Calculations on MgMnFeO$_{4}$ in #91 with r2SCAN meta-GGA yield a Curie point T$_{c}$ of 93 K, a mean-field transition temperature T$_{MF}$ of 188 K, a T$_{CW}$ of -229 K, a total magnon bandwidth W$_{mag}$ of 27 meV, a spin wave stiffness D of 256 meV Å² and an A$_{exch}$ of 1.4 pJ/m.
With r2SCAN + spin-orbit coupling, we obtain for LaY$_{2}$MgCo in #123 a magneto-crystalline anisotropy energy density K$_{MCA}$ of -0.076 MJ/m³ and a MAE of -0.070 meV per magnetic atom.
With r2SCAN meta-GGA, we obtain for AuSc5Se4 in I4/m a principal EFG component V$_{zz}$ at the Au site of -14.0 ×10²¹ V/m², an Au quadrupolar asymmetry parameter η$_{Q}$ of 0.00, a size of the Au NMR quadrupolar coupling C$_{Q}$ of 185 MHz and a highest Au NQR frequency of 92.4 MHz.
Calculations on BaFeB in #129 with r2SCAN+rVV10 yield a mean net atomic charge of Ba from Bader analysis of 0.76 e, a mean net atomic charge of Fe from Bader analysis of 0.13 e and a mean net atomic charge of B from Bader analysis of -0.89 e.
Calculations on skutterudite ThOs$_{4}$As$_{12}$ (at 300 kelvin) with r2SCAN meta-GGA yield a lattice thermal conductivity of 5.1 W/m-K, a polycrystalline lattice thermal conductivity (100 nm grain size) of 3.5 W/m-K and a lattice thermal diffusivity (D$_{lat}$) of 2.4 mm²/s.
Calculations on a chlorine atom occupying an oxygen lattice site in Ba$_{2}$OTe in #129 (at the chemical potential limit most favorable to the defect) with r2SCAN+rVV10 with HSE06 band edges (remark: further charges may be stable) yield a formation energy ΔE$_{f}$ with the Fermi level at the center of the bandgap of -0.47 eV.
Calculations on CoPd$_{4}$Pt in #12 with r2SCAN + spin-orbit coupling yield an orbital moment μ$_{L}$ of Pt for b-axis magnetisation of 0.140 μ_B, a cobalt orbital moment m$_{orb}$ for the [0.13 0 1] spin direction of 0.083 μ_B and a platinum orbital moment m$_{orb}$ for the [0.13 0 1] spin direction of 0.168 μ_B.
Calculations on Ba$_{2}$Rh$_{3}$PtSb$_{4}$ in #115 with r2SCAN meta-GGA yield a principal EFG component V$_{zz}$ at the Pt site of 7.17 ×10²¹ V/m² and a Pt quadrupolar asymmetry parameter η$_{Q}$ of 0.00.
Calculations on Y$_{4}$CTe$_{2}$ in #12 with r2SCAN+rVV10 yield an intraband plasma frequency of 1.44 eV, a √⟨v_F²⟩ of 2.62 ×10⁵ m/s, a λ × ρ$_{0}$ of 66.1 ×10⁻¹⁶ Ω m², a smallest principal plasma frequency of 1.13 eV, a highest plasma frequency ω$_{p}$ in any direction of 1.90 eV and a product of bulk resistivity and mean free path (ρ$_{0λ}$) along the optimal axis of 40.6 ×10⁻¹⁶ Ω m².
Calculations on CoRhTaO$_{6}$ in #102 with r2SCAN+U yield an abs(m$_{spin}$) on Rh (SOC) of 0.44 μ_B and a net μ$_{spin}$ (SOC) of 0.99 μB per formula unit.
With r2SCAN meta-GGA, we obtain for the 193Ir Mössbauer spectrum of BaSr$_{4}$Ir in #12 an Ir quadrupole splitting of -1.75 mm/s, a principal EFG component V$_{zz}$ at the Ir site of -11.2 ×10²¹ V/m² and an Ir quadrupolar asymmetry parameter η$_{Q}$ of 0.26.
With r2SCAN with HSE06 band edges, we obtain for a niobium atom occupying a zinc lattice site in ZnInGaO$_{4}$ in #160 (at the chemical potential limit most favorable to the defect) (remark: further charges may be stable) a formation energy ΔE$_{f}$ with the Fermi level at the center of the bandgap of -2.63 eV.
With r2SCAN meta-GGA, we obtain for MgHf2FeIr2Al2 in P-4m2 a Hf quadrupolar asymmetry parameter η$_{Q}$ of 0.75.
Calculations on CoNi$_{2}$Pt in #139 with r2SCAN meta-GGA yield a principal EFG component V$_{zz}$ at the Pt site of -1.60 ×10²¹ V/m² and a Pt quadrupolar asymmetry parameter η$_{Q}$ of 0.00.
With r2SCAN + spin-orbit coupling, we obtain for Fe$_{2}$Ni in #63 a magneto-crystalline anisotropy energy density K$_{MCA}$ of 0.97 MJ/m³, a MAE of 0.070 meV per magnetic atom, a magnetic anisotropy field H$_{K}$ of 1.1 T, a hardness parameter κ of 0.50 and an upper bound on (BH)_max of 956 kJ/m³.
With r2SCAN with HSE06 band edges, we obtain for a vanadium antisite on the yttrium site in scheelite-type YVO$_{4}$ in #88 (at the chemical potential limit most favorable to the defect) a formation energy in the +2 charge state with the Fermi level at the valence band maximum of -2.50 eV, a formation energy in the +1 charge state with the Fermi level at the valence band maximum of -0.58 eV, a formation energy in the 0 charge state with the Fermi level at the valence band maximum of 1.70 eV and a formation energy in the -1 charge state with the Fermi level at the valence band maximum of 4.84 eV.